Within hybrid DFT (HSE06), CuIn$_3$P$_2$S$_2$ (P-4m2) (remark: without LO-TO splitting) is found to have a maximum zone-center phonon frequency (no LO-TO splitting) of 348 cm⁻¹. Mg$_2$TaIn (P4/mmm) was studied in hybrid DFT (HSE06) (remark: without LO-TO splitting), where its maximum zone-center phonon frequency (no LO-TO splitting) equals 303 cm⁻¹. Within DFT (r2SCAN), HgZnTe$_2$ (I-42d) (under 3 GPa) (remark: without LO-TO splitting) is found to have a maximum zone-center phonon frequency (no LO-TO splitting) of 200 cm⁻¹. Zr$_2$PbGeS$_6$Se$_2$ (Cm) (+1% isotropic strain within the (100) plane) was studied in r2SCAN+D3(BJ) (remark: without LO-TO splitting), where its maximum zone-center phonon frequency (no LO-TO splitting) equals 534 cm⁻¹.